DFT results

[r2SCAN+rVV10] carbon-bridged OSG (SiCOH) with bridging CH2:O = 1:3 (model Si32C16O48H32), reaction Si-C + H2S → Si-SH + H-C of one molecule with one Si-C bond, transition-state structure for one Si–C bond (initially 1.85 Å) chosen for its low-lying TS, where the attacked Si has 2 O and 2 C neighbors and the leaving C has 2 H and 2 Si, at 106°, 111° and 114° to the bond (remark: the glass is a bond-switching model): Bader charge on Si at the site of attack = 2.97 e, Bader charge of the leaving carbon = -1.16 e, QTAIM charge of the molecule's S atom = -0.52 e, net atomic charge of the transferred H from Bader analysis = 0.13 e
[r2SCAN+rVV10] Si2N2O glass, reaction Si-O + H2S → Si-SH + H-O of one molecule with one Si-O bond, reactant complex, for one Si–O bond (1.63 Å, Si–O–Si angle 122°) chosen for a low-lying TS, with 3 O and 1 N around the attacked Si and 2 Si around the leaving O (remark: a learned potential made the glass): Bader charge on Si at the site of attack = 3.19 e, Bader charge of the leaving oxygen = -1.63 e, QTAIM charge of the molecule's S atom = -0.01 e, net atomic charge of the transferred H from Bader analysis = 0.02 e
[r2SCAN+rVV10] borophosphosilicate glass (BPSG) with 3 B and 2 P atoms per 14 Si atoms (Si28B6P4O75 cell), reaction Si-O + CH3OH → Si-OCH3 + H-O of one molecule with one Si-O bond, product of attack on a representative 1.62 Å Si–O bond, attacked Si initially coordinated by 4 O, leaving O by 2 Si at 143° to that bond (remark: the glass is a bond-switching model): Bader charge on Si at the site of attack = 3.26 e, Bader charge of the leaving oxygen = -1.46 e, QTAIM charge of the molecule's O atom = -1.39 e, net atomic charge of the transferred H from Bader analysis = 0.66 e
[r2SCAN+rVV10] Zn2SiO4 glass, reaction Si-O + NH3 → Si-NH2 + H-O of one molecule with one Si-O bond, saddle point for a typical Si–O bond (1.64 Å), Si coordinated by 4 O, leaving O coordinated by 1 Si and 2 Zn, angles to the bond 121° and 125° (remark: a learned potential made the glass; other bonds change too; the highest of 2 saddles; a higher saddle may lie on the way): Bader charge on Si at the site of attack = 3.19 e, Bader charge of the leaving oxygen = -1.32 e, QTAIM charge of the molecule's N atom = -1.60 e, net atomic charge of the transferred H from Bader analysis = 0.61 e
[r2SCAN+rVV10] amorphous SiOCN with 11% H (modelled as Si40O40N18C10H14), reaction Si-N + CH3OH → Si-OCH3 + H-N of one molecule with one Si-N bond, at one 1.72 Å bond picked as typical, with the attacked Si bonded to 2 O and 2 N, and the leaving N to 3 Si at angles of 122° and 127° to the bond, at the transition state (remark: the glass is a bond-switching model; other bonds change too; the attacked bond doesn't fully break): Bader charge on Si at the site of attack = 3.18 e, Bader charge of the leaving nitrogen = -2.15 e, QTAIM charge of the molecule's O atom = -1.33 e, net atomic charge of the transferred H from Bader analysis = 0.52 e
[r2SCAN+rVV10] porous organosilicate glass (SiCOH) with two methyl groups to three Si (modelled as Si27C18O45H54), reaction Si-O + CH3OH → Si-OCH3 + H-O of one molecule with one Si-O bond, at one 1.64 Å bond picked for a low transition state, with the attacked Si bonded to 3 O and 1 C, and the leaving O to 2 Si at an angle of 128° to the bond, with the molecule beside it, before it reacts (remark: the glass is a bond-switching model): Bader charge on Si at the site of attack = 3.14 e, Bader charge of the leaving oxygen = -1.64 e, QTAIM charge of the molecule's O atom = -1.17 e, net atomic charge of the transferred H from Bader analysis = 0.62 e
[r2SCAN+rVV10] silicon oxycarbide (amorphous, 9 at% C, 0 at% H, model formula Si42C10O64), reaction Si-C + HCl → Si-Cl + H-C of one molecule with one Si-C bond, after reaction, 1.89 Å bond chosen as representative, attacked site SiO_2C_2, leaving C bound to 4 Si at 84°, 103° and 112° to the reacting bond (remark: the glass is a bond-switching model; other bonds change too): Bader charge on Si at the site of attack = 3.02 e, Bader charge of the leaving carbon = -2.01 e, QTAIM charge of the molecule's Cl atom = -0.76 e, net atomic charge of the transferred H from Bader analysis = 0.06 e
[r2SCAN+rVV10] hydrogenated amorphous silicon carbide (SiC:H) with 42% H (modelled as Si40C44H60), reaction Si-C + CH3OH → Si-OCH3 + H-C of one molecule with one Si-C bond, at one 1.88 Å bond picked for a low transition state, with the attacked Si bonded to 4 C, and the leaving C to 4 Si at angles of 85°, 119° and 137° to the bond, with the molecule beside it, before it reacts (remark: the glass is a bond-switching model): Bader charge on Si at the site of attack = 2.74 e, Bader charge of the leaving carbon = -2.78 e, QTAIM charge of the molecule's O atom = -1.19 e, net atomic charge of the transferred H from Bader analysis = 0.61 e